First-principles data

1. BaTiAsPS8 (space group P3): GLLB-SC (remark: doubtful) effective mass of electrons 2.07 m0
2. AlB2-type vanadium diboride (space group #191), +3% shear strain between [0001] and [1-100]: DFT (r2SCAN) average nearest-neighbour interatomic distance 1.901 Å, min. V–1NN distance 2.256 Å, longest V bond length in the first coordination shell 2.324 Å
3. MoCdInF6 (space group P312): DFT (PBEsol) directional harmonic mean hole mass ⟨1/m$_{h}$*⟩⁻¹ 3.245 m0, Hill shear modulus 9.03 GPa, E$_{Hill}$ 24.60 GPa, single-crystal elastic constant C11 61.79 GPa, single-crystal elastic constant C12 42.59 GPa, single-crystal elastic constant C13 22.88 GPa
4. Y2HfIn2 (space group Immm): DFT (LDA) calculated band gap 0.00 eV